Calculations on Cs3TaSeTe3 (R3m) with DFT (PBEsol) yield an elastic constant C11 of 14.18 GPa, an elastic constant C12 of 9.05 GPa, an elastic constant C13 of 8.67 GPa, an elastic constant C33 of 21.62 GPa and an elastic constant C44 of 4.90 GPa.
Calculations on Ti2MoPd (P4/mmm) with DFT (PBEsol) (remark: doubtful: the k-mesh, or the interpolation on it, may be too coarse) yield an elastic constant C11 of 268.0 GPa and an elastic constant C12 of 157.1 GPa.
With SevenNet-l3i5 (machine-learned potential), we obtain for AgAu2Sb (Pmmm) (remark: doubtful: it relaxed to a cell whose proportions differ from the given one's by over 8%) an elastic constant C11 of 92.36 GPa, an elastic constant C12 of 87.88 GPa, an elastic constant C13 of 49.40 GPa, an elastic constant C33 of 132.1 GPa and an elastic constant C44 of -0.30 GPa.
Calculations on YN2 (Fm-3m) with DFT (r2SCAN) (remark: doubtful: the cell is unstable against strain in DFT) yield an elastic constant C11 of -27.71 GPa, an elastic constant C12 of 214.9 GPa and an elastic constant C44 of 53.49 GPa.
Calculations on BaNiS3 (P63/mmc) with PET-OMat-S (machine-learned potential) yield an elastic constant C11 of 78.54 GPa, an elastic constant C12 of 34.31 GPa, an elastic constant C13 of 23.78 GPa, an elastic constant C33 of 80.54 GPa and an elastic constant C44 of -7.01 GPa.
Calculations on VIrCoGe (P4mm) with DFT (PBEsol) (remark: doubtful: the cell is unstable against strain in DFT) yield an elastic constant C11 of 142.5 GPa, an elastic constant C12 of 310.7 GPa, an elastic constant C13 of 181.1 GPa, an elastic constant C33 of 405.8 GPa and an elastic constant C44 of 49.12 GPa.
Calculations on SnSiP2 (I-42d) with PET-OMAD-S (machine-learned potential) yield an elastic constant C11 of 106.4 GPa, an elastic constant C12 of 66.64 GPa, an elastic constant C13 of 37.29 GPa, an elastic constant C33 of 31.63 GPa and an elastic constant C44 of 17.76 GPa.
Calculations on Bi3O (P63/mcm) with SevenNet-0 (machine-learned potential) yield an elastic constant C11 of 65.11 GPa, an elastic constant C12 of 86.43 GPa, an elastic constant C13 of 36.14 GPa, an elastic constant C33 of 38.56 GPa and an elastic constant C44 of -110.0 GPa.
Calculations on bcc Ag (pressurized to 2 GPa) with PET-OMat-S (machine-learned potential) yield an elastic constant C11 of 95.46 GPa, an elastic constant C12 of 102.1 GPa and an elastic constant C44 of 56.76 GPa.
With SevenNet-0 (machine-learned potential), we obtain for TaMoSi2C4 (P3m1) an elastic constant C11 of 268.1 GPa, an elastic constant C12 of 139.9 GPa, an elastic constant C13 of 182.3 GPa, an elastic constant C33 of 329.1 GPa and an elastic constant C44 of -37.63 GPa.
With SevenNet-0 (machine-learned potential), we obtain for Ru5Al2 (R-3m) an elastic constant C11 of 204.6 GPa, an elastic constant C12 of 272.5 GPa, an elastic constant C13 of 154.5 GPa, an elastic constant C33 of 194.3 GPa and an elastic constant C44 of 18.27 GPa.
With SevenNet-0 (machine-learned potential), we obtain for WAl8 (I4/mmm) (remark: doubtful: it relaxed to a cell whose proportions differ from the given one's by over 8%) an elastic constant C11 of 86.55 GPa, an elastic constant C12 of 105.5 GPa, an elastic constant C13 of 78.16 GPa, an elastic constant C33 of 101.0 GPa and an elastic constant C44 of -6.43 GPa.
Calculations on BaSe (P63mc) with DFT (PBEsol) (remark: doubtful: the cell is unstable against strain in DFT) yield an elastic constant C11 of 32.82 GPa, an elastic constant C12 of 49.53 GPa, an elastic constant C13 of 4.54 GPa, an elastic constant C33 of 43.44 GPa and an elastic constant C44 of 7.98 GPa.
Calculations on IrAg (Pm-3m) with DFT (r2SCAN) (remark: doubtful: the cell is unstable against strain in DFT) yield an elastic constant C11 of 164.8 GPa, an elastic constant C12 of 227.7 GPa and an elastic constant C44 of 124.1 GPa.
With SevenNet-0 (machine-learned potential), we obtain for Sn2LaTaO6 (R-3) an elastic constant C11 of 96.63 GPa, an elastic constant C12 of 94.03 GPa, an elastic constant C13 of 34.69 GPa, an elastic constant C33 of 90.81 GPa and an elastic constant C44 of 38.81 GPa.
With PET-OMat-S (machine-learned potential), we obtain for Be3PbS4 (P-43m) (remark: doubtful: the cell is unstable against strain in DFT) an elastic constant C11 of 91.78 GPa, an elastic constant C12 of 52.58 GPa and an elastic constant C44 of -12.73 GPa.